r2SCAN gives cubic IrMnCrTi (F$\bar{4}$3m, no. 216) a volume dependence of the magnetic moment, ∂ln m/∂ln V of 1.01 and a bulk modulus −V(∂P/∂V) of 167 GPa.
r²SCAN+U gives trigonal CrAlAsO$_6$ (P$\bar{3}$1c, no. 163) a volume dependence of the magnetic moment, ∂ln m/∂ln V of 1.35 and a bulk modulus −V(∂P/∂V) of 217 GPa.
r2SCAN predicts that monoclinic Co$_6$TiZr$_5$ (C2/m, no. 12) has a volume dependence of the magnetic moment, ∂ln m/∂ln V of 3.77 and a bulk modulus −V(∂P/∂V) of 135 GPa.
r2SCAN predicts that tetragonal CuFeTi$_2$ (P4/mmm, no. 123) has a volume dependence of the magnetic moment, ∂ln m/∂ln V of 2.16 and a bulk modulus −V(∂P/∂V) of 138 GPa.
r2SCAN gives tetragonal MnSmSi (P4/nmm, no. 129) (remark: 4f moments left out) a volume dependence of the magnetic moment, ∂ln m/∂ln V of 0.55 and a bulk modulus −V(∂P/∂V) of 80.6 GPa.
r2SCAN gives rhombohedral Ti$_3$Mn$_3$S$_8$ (R$\bar{3}$m, no. 166) a volume dependence of the magnetic moment, ∂ln m/∂ln V of 0.46 and a bulk modulus −V(∂P/∂V) of 78.5 GPa.
r2SCAN predicts that Zr3Co4Ge2Si2 (Immm) has a volume dependence of the magnetic moment, ∂ln m/∂ln V of 2.83 and a bulk modulus −V(∂P/∂V) of 162 GPa.
r2SCAN predicts that hexagonal AlCuGd (P$\bar{6}$2m, no. 189) has a volume dependence of the magnetic moment, ∂ln m/∂ln V of 0.03 and a bulk modulus −V(∂P/∂V) of 84.9 GPa.
r2SCAN predicts that tetragonal Al$_2$Co$_3$Si (P4/mmm, no. 123) has a volume dependence of the magnetic moment, ∂ln m/∂ln V of 1.76 and a bulk modulus −V(∂P/∂V) of 205 GPa.
r2SCAN gives orthorhombic Ga$_9$Mn$_2$Y$_3$ (Immm, no. 71) a volume dependence of the magnetic moment, ∂ln m/∂ln V of 0.78 and a bulk modulus −V(∂P/∂V) of 83.6 GPa.
r2SCAN predicts that hexagonal Mn$_3$Ti$_2$Ge (P6$_3$/mmc, no. 194) has a volume dependence of the magnetic moment, ∂ln m/∂ln V of 2.47 and a bulk modulus −V(∂P/∂V) of 95.0 GPa.
r²SCAN+U gives orthorhombic PtMn$_2$BiO$_8$ (Cmmm, no. 65) a volume dependence of the magnetic moment, ∂ln m/∂ln V of 0.55 and a bulk modulus −V(∂P/∂V) of 206 GPa.